[DFT (PBEsol)] IrNi3CuAl5 [P4mm], (110) surface, 6.2 Å film: theoretical energy band gap = 0.00 eV
[r²SCAN+D3(BJ)-ATM] tetragonal TiPd2Sn [#139]: theoretical energy band gap = 0.00 eV
[DFT (PBEsol)] Nb6CoRh [Pm-3]: theoretical energy band gap = 0.00 eV
[HISS] tetragonal Cr8Rh [#139], (101) facet, 5.4 Å slab: theoretical energy band gap = 0.00 eV
[HISS] MnPdNiGa [I-4m2], (100) surface, 5.7 Å film: theoretical energy band gap = 0.00 eV
[HISS+SOC] PoSbBr [P3m1]: theoretical energy band gap = 0.24 eV
[HLE17] monoclinic AgAlS2O8 [#12]: theoretical energy band gap = 5.23 eV
[hybrid DFT (HSE06)] monoclinic Zn3HgSSe3 [#6]: theoretical energy band gap = 1.63 eV
[GAM] ZrInTe [I4/mmm], (100) surface, 4.0 Å film: theoretical energy band gap = 0.00 eV
[DFT (r2SCAN)] hexagonal Ti2Mn3Si [#194], (10-10) facet, 8.2 Å slab (remark: doubtful): theoretical energy band gap = 0.00 eV
[AM05] monoclinic CsRb2Au3As2 [#12]: theoretical energy band gap = 1.22 eV
[HISS] monoclinic CoMnS3 [#11]: theoretical energy band gap = 0.00 eV
[hybrid DFT (HSE06)] Hg2SrZnO4 [P2/m]: theoretical energy band gap = 2.94 eV
[hybrid DFT (HSE06)] monoclinic YBiO4 [#15]: theoretical energy band gap = 2.48 eV
[hybrid DFT (HSE06)] tetragonal Ni2AuIn [#119]: theoretical energy band gap = 0.00 eV
[hybrid DFT (HSE06)] tetragonal CaCo4Sn6 [#121], (001) facet, 13.9 Å slab: theoretical energy band gap = 0.00 eV
[hybrid DFT (HSE06)] orthorhombic Ir5Pt [#65], (010) facet, 11.6 Å slab: theoretical energy band gap = 0.00 eV
[hybrid DFT (HSE06)] orthorhombic FrPbBi [#44], (010) facet, 7.2 Å slab: theoretical energy band gap = 1.34 eV
[DFT (r2SCAN)] monoclinic NaLi3H4Se4 [#3]: theoretical energy band gap = 3.27 eV
[hybrid DFT (HSE06)] ScZrZn2, (010) film, about 14 Å thick ({110} on the underlying cubic axes), with Y for the outermost Sc: theoretical energy band gap = 0.00 eV
[OFR2] Ra2AsI [R-3m]: theoretical energy band gap = 1.44 eV
[DFT (r2SCAN)] Pt5Ag4 [I4/mmm]: theoretical energy band gap = 0.00 eV
[DFT (LDA)] orthorhombic PdCu5Zn6 [#65], (010) facet, 17.2 Å slab: theoretical energy band gap = 0.00 eV
[r²SCAN+SOC] rhombohedral SrAg2Zn [#166]: theoretical energy band gap = 0.00 eV
[DFT (r2SCAN)] orthorhombic InAl2GaAs2P2 [#25]: theoretical energy band gap = 1.44 eV
[PBEsol+DMFT] hexagonal Mn7P4 [#187]: theoretical energy band gap = 0.00 eV
[DFT (PBEsol)] tetragonal ScCoNiGe2 [#119], (100) facet, 7.6 Å slab: theoretical energy band gap = 0.00 eV
[DFT (PBEsol)] trigonal CsRbCd2P2 [#164], (11-20) facet, 11.0 Å slab: theoretical energy band gap = 0.78 eV
[HSE03] cubic TiCu2Ga [#225]: theoretical energy band gap = 0.00 eV
[hybrid DFT (HSE06)] orthorhombic BaAuGa2 [#63], (001) facet, 14.4 Å slab: theoretical energy band gap = 0.00 eV
[hybrid DFT (HSE06)] Pd8CuIn2, (100) film, about 13 Å thick (on the ordered crystal's own axes): theoretical energy band gap = 0.00 eV
[DFT (r2SCAN)] Ta4Cr, thin (100)-oriented layer, ≈7-Å-thick layer, film plane {210} in the underlying cubic frame, outermost Ta exchanged for V: theoretical energy band gap = 0.00 eV